monoclinic ordered In0.5Ga0.5P0.5Sb0.5 (Cm, No. 8), (0 1 0)-oriented surface, 8.5 Å thick | DFT-r2SCAN | avg. NN distance r_NN: 2.477 Å | film thickness (nucleus to nucleus): 7.562 Å | minimum atomic pair distance r_min: 2.324 Å
rhombohedral Ir2Cu3 (R-3m, No. 166), (10-11)-oriented surface, 6.9 Å thick | DFT-r2SCAN | avg. NN distance r_NN: 2.478 Å | film thickness (nucleus to nucleus): 5.827 Å | minimum atomic pair distance r_min: 2.438 Å
Hf3Pt2PdZnIn2, (010) film, approximately 13 Å in thickness, {10-10}-oriented in the parent hexagonal frame, thallium in place of the outermost indium | DFT-PBEsol | avg. NN distance r_NN: 2.663 Å | vertical height h between the lowest and highest atoms: 11.15 Å | substituent–host NN distance in the slab: 2.773 Å
monoclinic NbSn3S8 (C2/m, No. 12), sheet, 1-layer | r2SCAN+D3(BJ) | avg. NN distance r_NN: 2.522 Å | vertical height h between the lowest and highest atoms: 3.029 Å | unit-cell parameter a: 3.583 Å | length of lattice vector b: 12.82 Å
cubic WAl (Fd-3m, No. 227), (1 1 0)-oriented surface, 8.8 Å thick | DFT-r2SCAN | avg. NN distance r_NN: 2.627 Å | film thickness (nucleus to nucleus): 6.816 Å | minimum atomic pair distance r_min: 2.601 Å
tetragonal AuCu2Zn (I4/mmm, No. 139), (1 0 0)-oriented surface, 5.6 Å thick | DFT-r2SCAN | avg. NN distance r_NN: 2.597 Å | film thickness (nucleus to nucleus): 3.781 Å | minimum atomic pair distance r_min: 2.557 Å
BaAg2In2 (P4/nmm), (100) surface, 4.8 Å film | DFT-r2SCAN | avg. NN distance r_NN: 2.907 Å | minimum atomic pair distance r_min: 2.787 Å
tetragonal Ba2IrAuGe (P4/nmm, No. 129), (1 1 0)-oriented surface, 8.7 Å thick | DFT-PBEsol | avg. NN distance r_NN: 2.879 Å | film thickness (nucleus to nucleus): 7.153 Å | minimum atomic pair distance r_min: 2.426 Å
orthorhombic Ga2NP (Pmc2_1, No. 26), (1 1 0)-oriented surface, 6.1 Å thick | DFT-HSE06 | avg. NN distance r_NN: 1.973 Å | film thickness (nucleus to nucleus): 4.950 Å | minimum atomic pair distance r_min: 1.827 Å
hexagonal MgTi4InN2 (P-6m2, No. 187), (11-20)-oriented surface, 4.6 Å thick | DFT-r2SCAN | avg. NN distance r_NN: 2.221 Å | film thickness (nucleus to nucleus): 3.308 Å | minimum atomic pair distance r_min: 1.919 Å
orthorhombic ZrSe2 (Pca2_1, No. 29), (1 0 0)-oriented surface, 13.3 Å thick | DFT-r2SCAN | avg. NN distance r_NN: 2.604 Å | film thickness (nucleus to nucleus): 12.32 Å | minimum atomic pair distance r_min: 2.460 Å
tetragonal BaCrS2 (P4/nmm, No. 129), (1 0 0)-oriented surface, 11.4 Å thick | DFT-r2SCAN | avg. NN distance r_NN: 2.581 Å | film thickness (nucleus to nucleus): 9.572 Å | minimum atomic pair distance r_min: 2.376 Å